First-principles data

r2SCAN meta-GGA predicts that In5P4As [I-4m2] (+1.5% biaxial strain in the (001) plane, other dimensions held) has an effective mass of electrons of 0.05 m_0.
DFT-LDA predicts that SnGeSSe [Pm] (+1.5% biaxial strain in the (001) plane) (remark: doubtful: the k-points may have missed a band edge, or a crossing of bands) has an effective mass of electrons of 0.33 m_0.
GLLB-SC gives ordered Ga0.5Al0.5N [P3m1] (+1.6% biaxial strain in the (0001) plane) an effective mass of electrons of 0.27 m_0.
GGA-PBEsol gives As6H12O4Pd [C2/m] an effective mass of electrons of 1.30 m_0.
revPBE gives 4H-carborundum (+1.5% biaxial strain in the (0001) plane) an effective mass of electrons of 0.35 m_0. In the lab, unstrained SiC (4H, P63mc) shows an electron mass of 0.36 m_e (conductivity).
PBE+U gives HfMnO3 [R-3] an effective mass of electrons of 0.43 m_0.
r2SCAN meta-GGA predicts that Ga3PAs2 [Cc] (+1.5% biaxial strain in the (010) plane) has an effective mass of electrons of 0.07 m_0.
revTPSS gives tungsten triselenide [P4/ncc] an effective mass of electrons of 0.40 m_0.